First-principles data

We ran r²SCAN+rVV10 on Ra3Lu4O9 (space group R-3) and found that its atomic volume is 16.4 Å³/atom.